| compound | system | theory | remark | result |
|---|---|---|---|---|
| Si(100)-(2×1), with one OH and one H on each dimer, and every OH on the same side of the row | reaction O-H* + ZrCl4 → O-ZrCl3* + HCl (first ligand exchange), 1.18 nm² cell | transition-state theory on RPBE//r2SCAN+rVV10 | r2SCAN+rVV10 missed its lab check on barriers | log10 of the rate of crossing the barrier in s⁻¹ (from the gas at 1 Torr, per free site, 400 °C) -5.0 |
| α-cristobalite SiO2(101) surface with a coverage of 4.9 F/nm² | etch step (*O)3SiF + Cl(g) → (*O)2SiClF + *O• (Cl• breaking the Si-O back bond, from the Si side), in-plane cell area of 1.63 nm² | transition-state theory on HSE06-D3(BJ)//r2SCAN+rVV10 | this method missed its lab check on barriers; a lower path may exist; semilocal DFT tends to lower or remove radicals' barriers; without the halogen atom's spin-orbit coupling | log10 of the rate of crossing the barrier in s⁻¹ (from the gas at 1 Torr, per free site, 25 °C) -19.5; log10 of the rate of crossing the barrier in s⁻¹ (from the gas at 1 Torr, per free site, 250 °C) -9.2; log10 of the rate of crossing the barrier in s⁻¹ (from the gas at 1 Torr, per free site, 600 °C) -3.7 |
| β-Si3N4(0001) with surface densities of 6.0 NH2/nm² and 6.0 NH/nm² | etch step (*N)2(*NH)Si(NH2) + FNO(g) → (*N)2(*NH)SiF + NH2(NO)(g) (FNO replacing NH2), cell area 1.50 nm² | transition-state theory on HSE06-D3(BJ)//r2SCAN+rVV10 with a CCSD(T) cluster correction | r2SCAN+rVV10 missed its lab check on barriers; a lower path may exist | log10 of the rate of crossing the barrier in s⁻¹ (from the gas at 1 Torr, per free site, 25 °C) -9.6; log10 of the rate of crossing the barrier in s⁻¹ (from the gas at 1 Torr, per free site, 250 °C) -5.3; log10 of the rate of crossing the barrier in s⁻¹ (from the gas at 1 Torr, per free site, 600 °C) -2.9 |
| H-covered Si0.5Ge0.5(100) surface (2×1, 1 H on each dimer atom) | etch step (*Ge)(*Si)SiF2 + HF(g) → (*Ge)SiF3 + *SiH (HF breaking the Si-Si back bond; once the site has reacted with 1 HF), at the Si that starts bonded to F at 1.60, F at 1.61, Si at 2.35 and Ge at 2.39 Å, whose 2.35 Å bond breaks, 1.22 nm² cell | transition-state theory on r2SCAN+rVV10 | this method missed its lab check on barriers; one random arrangement of the alloy | log10 of the rate of crossing the barrier in s⁻¹ (from the gas at 1 Torr, per free site, 25 °C) -15.3; log10 of the rate of crossing the barrier in s⁻¹ (from the gas at 1 Torr, per free site, 250 °C) -7.5; log10 of the rate of crossing the barrier in s⁻¹ (from the gas at 1 Torr, per free site, 600 °C) -3.2; log10 of the rate constant of crossing the barrier in s⁻¹ (from the adsorbed state, 25 °C) -10.3; log10 of the rate constant of crossing the barrier in s⁻¹ (from the adsorbed state, 250 °C) -0.7; log10 of the rate constant of crossing the barrier in s⁻¹ (from the adsorbed state, 600 °C) 4.4 |
| hydrogen-covered Si0.75Ge0.25 (001) surface with 2×1 periodicity, apart from the reaction site | reaction SiHCl3(g) → SiHCl2* + Cl* (dissociative adsorption) at the two atoms of one dimer (bare Si and bare Si), surface supercell of 2.41 nm² | transition-state theory on r2SCAN+rVV10 | this method missed its lab check on barriers; one random arrangement of the alloy | log10 of the rate of crossing the barrier in s⁻¹ (from the gas at 1 Torr, per free site, 400 °C) 1.8; log10 of the rate of crossing the barrier in s⁻¹ (from the gas at 1 Torr, per free site, 600 °C) 1.7; log10 of the rate of crossing the barrier in s⁻¹ (from the gas at 1 Torr, per free site, 800 °C) 1.7; log10 of the rate of crossing the barrier in s⁻¹ (from the gas at 1 Torr, per free site, 1000 °C) 1.7; log10 of the rate constant of crossing the barrier in s⁻¹ (from the adsorbed state, 400 °C) 10.4; log10 of the rate constant of crossing the barrier in s⁻¹ (from the adsorbed state, 600 °C) 10.7 |
| Ge(110), with one H on each top Ge atom | etch step (*Ge)(*GeH)2GeH + H2O(g) → (*Ge)(*GeH)GeH(OH) + *GeH2 (H2O breaking the Ge-Ge chain bond), 1.36 nm² cell | transition-state theory on r2SCAN+rVV10 | this method missed its lab check on barriers | log10 of the rate of crossing the barrier in s⁻¹ (from the gas at 1 Torr, per free site, 25 °C) -24.8; log10 of the rate of crossing the barrier in s⁻¹ (from the gas at 1 Torr, per free site, 250 °C) -13.1; log10 of the rate of crossing the barrier in s⁻¹ (from the gas at 1 Torr, per free site, 600 °C) -6.7; log10 of the rate constant of crossing the barrier in s⁻¹ (from the adsorbed state, 25 °C) -18.4 |
| amorphous InGaZnO4 with 6.9 OH per nm² | reaction O-AlCl2* + H2O → O-AlCl(OH)* + HCl (co-reactant's ligand exchange; following O-H* + AlCl3 → O-AlCl2* + HCl; the grafted Al is bonded to one O and one OH of the surface), 1.16 nm² cell | transition-state theory on HSE06-D3(BJ)//r2SCAN+rVV10 | r2SCAN+rVV10 missed its lab check on barriers; a higher saddle may lie on the way; one patch of a glass that a learned potential made; the barrier may be largely the molecule's release from another site; the products lie above the transition state | log10 of the rate of crossing the barrier in s⁻¹ (from the gas at 1 Torr, per free site, 100 °C) 0.6; log10 of the rate of crossing the barrier in s⁻¹ (from the gas at 1 Torr, per free site, 200 °C) 0.9; log10 of the rate of crossing the barrier in s⁻¹ (from the gas at 1 Torr, per free site, 300 °C) 1.0; log10 of the rate of crossing the barrier in s⁻¹ (from the gas at 1 Torr, per free site, 400 °C) 1.1; log10 of the rate constant of crossing the barrier in s⁻¹ (from the adsorbed state, 100 °C) 1.3; log10 of the rate constant of crossing the barrier in s⁻¹ (from the adsorbed state, 200 °C) 3.6 |
| clean Si(001)-2×1 | reaction Si2H6(g) → Si2H5* + H* (dissociative adsorption; Si2H5 goes to the C atom and H to the Si atom) at the two atoms of one dimer (bare Si and bare C), 2.36 nm² cell | transition-state theory on RPBE//r2SCAN+rVV10 | r2SCAN+rVV10 missed its lab check on barriers | log10 of the rate of crossing the barrier in s⁻¹ (from the gas at 1 Torr, per free site, 400 °C) -1.7; log10 of the rate of crossing the barrier in s⁻¹ (from the gas at 1 Torr, per free site, 600 °C) -0.8; log10 of the rate of crossing the barrier in s⁻¹ (from the gas at 1 Torr, per free site, 800 °C) -0.3; log10 of the rate of crossing the barrier in s⁻¹ (from the gas at 1 Torr, per free site, 1000 °C) 0.1 |
| hydroxylated α-Al2O3 substrate, (0001) face, bridging OH site density 15.3 nm⁻² | reaction O-SiMe3* + NH3 → O-H* + SiMe3(NH2) (inhibitor's displacement; following O-H* + SiMe3(NMe2) → O-SiMe3* + HNMe2; the grafted Si is bonded to one O of the surface), surface supercell of 1.37 nm² | transition-state theory on ωB97M-V//r2SCAN+rVV10 | not checked against measurements | log10 of the rate of crossing the barrier in s⁻¹ (from the gas at 1 Torr, per free site, 100 °C) -25.0; log10 of the rate of crossing the barrier in s⁻¹ (from the gas at 1 Torr, per free site, 200 °C) -19.4; log10 of the rate of crossing the barrier in s⁻¹ (from the gas at 1 Torr, per free site, 300 °C) -15.7; log10 of the rate of crossing the barrier in s⁻¹ (from the gas at 1 Torr, per free site, 400 °C) -13.1; log10 of the rate constant of crossing the barrier in s⁻¹ (from the adsorbed state, 100 °C) -20.5; log10 of the rate constant of crossing the barrier in s⁻¹ (from the adsorbed state, 200 °C) -13.7 |